- CaCoMnGe$_2$(100) slab [I$\bar{4}$m2, No. 119], 5.9 Å film: GAM (remark: doubtful: it includes the strain energy of another functional's geometry) specific surface energy 1.01 J/m2
- La$_2$InGe(110) slab [Amm2, No. 38], 9.4 Å film: DFT-HSE06 (remark: doubtful: it includes the strain energy of another functional's geometry) specific surface energy 0.83 J/m2
- ZrGe (zirconium monogermanide) [Pnma, No. 62], (001) face, 13.4 Å film: DFT (LDA) (remark: doubtful: it includes the strain energy of another functional's geometry) specific surface energy 1.66 J/m2
- YCu$_2$Ga$_2$(100) slab [P4/nmm, No. 129], 6.1 Å film: r2SCAN+SOC specific surface energy 1.47 J/m2
- CaRh$_2$Si$_2$(100) slab [I4/mmm, No. 139], 4.0 Å film: r2SCAN+SOC (remark: doubtful: it includes the strain energy of another functional's geometry) specific surface energy 1.76 J/m2
- Cu2ZrSSeTe [C2/m], (001) surface, 14.0 Å film: DFT-HSE06 specific surface energy 0.32 J/m2
- Ni3Au2CuSn6 [P-31m], (10-10) surface, 18.3 Å film: DFT-PBEsol specific surface energy 1.13 J/m2
- TaVN [P3m1], (11-20) surface, 6.0 Å film: DFT-r2SCAN specific surface energy 2.98 J/m2
- FePtNi$_2$(100) slab [I$\bar{4}$m2, No. 119], 7.3 Å film: EAM (force field) specific surface energy 2.30 J/m2
- InAl4P5 [I-4], (100) surface, 13.1 Å film: rMS-RPBEl (remark: doubtful: it includes the strain energy of another functional's geometry) specific surface energy 1.50 J/m2
- AuSn$_4$Sb(001) slab [C2/c, No. 15], 11.8 Å film: r2SCAN-L (remark: doubtful: it includes the strain energy of another functional's geometry) specific surface energy 0.37 J/m2
- BaLaNiRuO6 [I-4], (100) surface, 11.1 Å film: PET-OMat-S (machine-learned potential) specific surface energy 0.90 J/m2
- ordered Ga$_{1.5}$Al$_{0.5}$NP(11$\bar{2}$0) slab [R3m, No. 160], 7.0 Å film: PET-OMAD-S (machine-learned potential) specific surface energy 0.62 J/m2
- NbNi$_2$(001) slab [I4/mmm, No. 139], 15.6 Å film: HSEsol (remark: doubtful: it includes the strain energy of another functional's geometry) specific surface energy 2.82 J/m2
- Ni$_2$AuIn(10$\bar{1}$0) slab [P6mm, No. 183], 5.8 Å film: DFT-r2SCAN specific surface energy 1.35 J/m2
- RaAg$_2$SnSe$_4$(001) slab [I222, No. 23], 8.5 Å film: DFT-HSE06 specific surface energy 0.21 J/m2